Calculated properties

| Crystal | Case | Theory | Remark | Initial-state Ga 1s core-level binding energy shift relative to the Ga average in the defect-free film [eV] | ΔE_B(Ga 1s, initial state) with respect to the same site in the defect-free cell [eV] |
|---|---|---|---|---|---|
| low-density a-InGaZnO₄ (ρ = 4.75 g/cm³) | Ga atom (neighbours O at 1.79, 1.81, 1.84 and 1.84 Å; nearest metal In at 2.97 Å; 2.38 Å from the defect) at interstitial H (charge +1; as a hydroxyl; nearest metals Ga at 2.4 Å, Zn at 2.6 Å, Ga at 3.2 Å, In at 3.2 Å and Ga at 3.4 Å) | r2SCAN | not checked against measurements; a learned potential made the glass; includes a lasting rearrangement of the glass; without the cell's charged background, about 0.2 eV higher per unit of positive charge; with the core hole its sign may differ | -0.29 | 0.41 |